DFT results

Compound  Space group  Case  experiment  Method  Remark  Computed smallest direct gap [eV]
InSe  C2/m, No. 12  uniaxially strained by -4.5% along [001]  unstrained InSe (layered): smallest direct gap 1.42 eV (optical)  r²SCAN+D3(BJ)  doubtful: it relaxed to a cell whose proportions differ from the given one's by over 8%  1.477
KNaO4Os  I-4, No. 82  -  -  DD-r²SCANH  -  5.073
orthorhombic N5Ta3  -  (010) in-plane biaxial strain of +0.75%  -  HISS+SOC  -  3.036
AsIn4P3  P3m1, No. 156  -  -  HSE  -  1.050